PW91 gives a sheet of PbGa2Te4 a computed energy band gap of 0.00 eV. LDA predicts that CuPtSb (F-43m) has a computed energy band gap of 0.00 eV.